## Sc4SbTe4 in C2/m
DFT-PBEsol results
DOS near EF (about ±0.4 eV): 0.352 states/eV per atom